{"formula": "In3GaTe4", "case": "2D form, +3% in-plane biaxial strain", "xc": "PBE", "avg. in-plane σ2D (tension > 0) [N/m]": 1.458}